DFT results

- α-gallium nitride, Sc substitutional on Ga (ScGa): DFT-HSE06 (remark: shallow levels aren't counted) only stable charge 0 e